At the HISS level, Au at the Si position in 4H-SiC (No. 186) (at the h site of Si, total magnetic moment 2 μ_B for q = +1 and 3 μ_B for q = 0) shows a mass-weighted displacement ΔQ between the charge states (+1/0) of 0.69 amu^½ Å and a largest displacement of an atom between the charge states (+1/0) of 0.06 Å. At the r2SCAN on PBEsol geometries level, random substitution of tungsten by aluminum in W2N (No. 141) (concentration 9% on the tungsten sublattice, 6.2 per 100 sites overall) shows a rough share of the projected density of states at the Fermi level (on W) of 92 %, a rough share of the projected density of states at the Fermi level (on N) of 8 % and a rough share of the projected density of states at the Fermi level (on Al) of 0.0 %. At the HSE level, wurtzite GaN with Zn on 25% of the cation sites and Nb on 12.5% of the cation sites (stress-free, one quasi-random Ga30Zn12Nb6N48 cell, single domain) (remark: not checked against measurements) shows a piezoelectric constant e33 of 0.96 C/m², a piezoelectric constant e31 of -0.32 C/m², a piezoelectric constant e15 of -0.18 C/m² and a piezoelectric constant e31,f of a clamped film of -0.65 C/m². According to PBE0-D3(BJ)//ωB97X-D3(BJ), the gas-phase dissociative ionization e⁻ + SnCl3(NC4H8) → SnCl3 + NC4H8⁺ (rearranged) + 2 e⁻ (ligand: pyrrolidino) (remark: not checked against measurements) has a thermochemical threshold energy at 0 K of 7.60 eV. According to GGA-PBEsol, the band of the Si-H stretch of SiH2 bonded to two Si (the higher in wavenumber of 2 such; one mode per cell) at the reacting site before the step H* + H* → H2(g) (with one atom from each of two neighbouring top atoms that aren't dimerised (SiH-H and GeH-H); each site atom also has an outer H) on H-covered Si(001)-2×1 (2.4 nm² cell) (remark: not checked against measurements) has an infrared intensity (per cell, field normal to the surface) of 6.3 km/mol. According to ωB97M-V/SMD//B3LYP-D4, the second intermediate in Si–O bond cleavage of Si(OSiH3)F2-OSiH3 (SiO2 cluster model) by H2SO4 in water (3 further explicit waters, etchant at 1 mol/L, its parts already together, associative path; at this point: adduct) has a Si-O Wiberg bond order (bond to the leaving group) of 0.39, an intrinsic atomic orbital charge on the central Si of 1.98 e and an intrinsic atomic orbital charge on the leaving O of -0.83 e. At the HISS level, oxygen vacancy in amorphous In–Ga–Zn–O (In:Ga:Zn = 1:1:4) (EF at the CBM, referenced to ½O2) (remark: a learned potential made the glass; not checked against measurements; some of its traps are shallow in r2SCAN, and may ionise in a larger cell) shows a standard deviation over sites of the formation energy (charge 0) of 0.40 eV. At the r2SCAN ΔSCF on r2SCAN+rVV10 geometries level, a surface Ru atom (bonded to 9 Ru, and to Ga of the adsorbate; level with the adsorbate-free surface's top heavy atom; one of 3 alike) beside reacted GaCl3 (split into ClGa (on Ru) and 2 × Cl (on Ru)) on bare Ru(0001) (coverage 0.99 per nm²) (remark: its lab check passed, but had no case like this; other products may be lower) shows a core-level Ru 3d5/2 binding energy (from the Fermi level, calibrated to one measured line) of 279.60 eV, a core-level Ru 3d5/2 binding-energy shift (relative to the substrate's own line) of -0.39 eV, an initial-state part of the Ru 3d5/2 shift (relative to the substrate's own line) of -0.35 eV and a final-state (screening) part of the Ru 3d5/2 shift (relative to the substrate's own line) of -0.04 eV. At the GGA-PBEsol level, ε-Au3In (at the r2SCAN equilibrium geometry, lattice constants ordered a < c < b) shows a product ρλ of resistivity and mean free path (constant mean free path, along a) of 8.34 ×10⁻¹⁶ Ω m², a product ρλ of resistivity and mean free path (constant mean free path, along b) of 9.40 ×10⁻¹⁶ Ω m², a product ρλ of resistivity and mean free path (constant mean free path, along c) of 11.0 ×10⁻¹⁶ Ω m² and a product ρλ of resistivity and mean free path (constant mean free path, from the conductivity's mean over directions) of 9.46 ×10⁻¹⁶ Ω m². At the RPBE//r2SCAN+rVV10 level, the reaction Al(NMe2)3* → Al vacancy + Al(NMe2)3(g) at a top Al atom (originally bonded to 4 F and 2 O) on amorphous AlOF (in a rebuilt form of the surface, 1.39 nm² cell) (remark: not checked against measurements; a state may be metastable; one site of one small amorphous model) shows a desorption energy of the etch product of -0.44 eV. According to r2SCAN+rVV10, Y_W with an adjacent S vacancy in freestanding single-layer 2H-WS2 (remark: not checked against measurements) has a formation energy when neutral (from hcp Y, bcc W and α-S) of 3.13 eV. At the harmonic transition-state theory on RPBE//rev-vdW-DF2 level, IrHCl2* → IrCl2* + H* on Ir(111) (remark: a bond is so stretched that an adsorbate may be little more than its pieces) shows a log10 of the backward rate constant in s⁻¹ (300 °C, per site at unit coverages) of 10.4.